Calculated properties

Q: What does r2SCAN give for GaGeNaO₄ (space group R3)?
A: The formation energy is -1.98 eV per atom.

Q: What does r²SCAN+rVV10 give for Al2Te2Se (space group Cc)?
A: The formation energy is -0.67 eV per atom.

Q: What does r2SCAN give for Tb5ZrN6 (space group C2/m)?
A: The formation energy is -1.96 eV per atom.

Q: What does r2SCAN give for Be₅Ni₇ (space group P3̄m1)?
A: The formation energy is -0.35 eV per atom.

Task: estimate the HSE06 result for NaB3CN2 (space group Cmcm).
Answer: formation energy -0.83 eV per atom

Task: estimate the r2SCAN result for Ru₄Sc₂WZr (space group R3̄m).
Answer: formation energy -0.55 eV per atom

Q: What does HSE06 give for Ca5Ni4V6O24 (space group I4122)?
A: The formation energy is -2.56 eV per atom.

Task: estimate the HSE06 result for CaCu₂O₄ (space group Pbcm).
Answer: formation energy -1.23 eV per atom

Q: What does r2SCAN give for CsCuPt₂Si (space group I4mm)?
A: The formation energy is -0.22 eV per atom.

Task: estimate the r2SCAN result for AgO₁₂Pd₇ (space group P2/m).
Answer: formation energy -0.51 eV per atom

Q: What does r²SCAN+rVV10 give for CSiTi₂ (space group P6₃/mmc)?
A: The formation energy is -0.89 eV per atom.

Q: What does r2SCAN give for PdPt₅ (space group P3̄m1)?
A: The formation energy is 0.00 eV per atom.